[PBEsol] CuPt-ordered InAlP2(11-20) slab, 4.0 Å slab: electron affinity χ = 3.75 eV
[revPBE] rock-salt TlI(001) slab, 10.7 Å slab: electron affinity χ = 2.77 eV [measured: TlI (Cmcm): electron affinity 3 eV]